{"formula": "tetragonal Ba₄OSb₂", "sg": "P4/nmm", "xc": "an optimally tuned hybrid (PBE-based, with a spin-orbit correction)", "calculated excess of the least direct gap over the band gap, by the optimally tuned hybrid [eV]": 0.00}